otherwise hydrogen-terminated Si(110) surface, band of the bend of SiH bonded to three Si (4 modes per cell) at the reacting site after the step Cl* + H* → HCl(g) (at two bonded surface atoms (Ge-Cl and Ge-H)), slab model with a cell area of 1.3 nm² by PBEsol (remark: not checked against measurements; the product may have lower forms; rough, from few k-points) → IR intensity per cell summed over both in-plane directions 1200 km/mol